We ran PBEsol on a freestanding sheet of BiS3Sb (biaxial in-plane strain ε = +2.4%) and found that its energy difference ΔE with respect to the unstrained lattice is 5.208 meV per atom and its average in-plane stress σ2D (+ tensile, − compressive) is 1.368 N/m.
We ran r2SCAN on GeO6Si2 (C222, #21) ((001)-plane biaxial strain: +1.6%) and found that its energy difference ΔE with respect to the unstrained lattice is 2.888 meV per atom and its mean in-plane stress σ∥ (positive = tensile) is 2.004 GPa.
We ran PET-OMat-S (machine-learned potential) on Co5Fe2 (I4/mmm, #139) ((001)-plane biaxial strain: -1.5%) and found that its energy difference ΔE with respect to the unstrained lattice is 2.734 meV per atom and its mean in-plane stress σ∥ (positive = tensile) is -2.829 GPa.
We ran PBEsol on SSeZn2 (P-4m2, #115) ((001)-plane biaxial strain: +3%) and found that its energy difference ΔE with respect to the unstrained lattice is 9.371 meV per atom and its mean in-plane stress σ∥ (positive = tensile) is 2.305 GPa.
We ran PET-OMat-S+D3(BJ) (machine-learned potential) on cubic diamond (C) ((110)-plane biaxial strain: +3%) and found that its energy difference ΔE with respect to the unstrained lattice is 36.06 meV per atom and its mean in-plane stress σ∥ (positive = tensile) is 32.26 GPa.
We ran PBEsol on Ge3Si3N8 (Cc) (+3% shear strain between [010] and [001]) and found that its energy difference ΔE with respect to the unstrained lattice is 3.138 meV per atom and its shear stress τ is 2.909 GPa.
We ran LDA on Br3Cs2I3Sn2 (Pmmm, #47) ((001) in-plane biaxial strain of +1.5%, no out-of-plane cell relaxation) (remark: doubtful) and found that its energy difference ΔE with respect to the unstrained lattice is 2.992 meV per atom.
We ran PET-OMAD-S (machine-learned potential) on Pt3CoSi4 (P21/m) (+3% biaxial strain in the (010) plane, other dimensions held) and found that its energy difference ΔE with respect to the unstrained lattice is 30.38 meV per atom and its mean in-plane stress σ∥ (positive = tensile) is 10.75 GPa.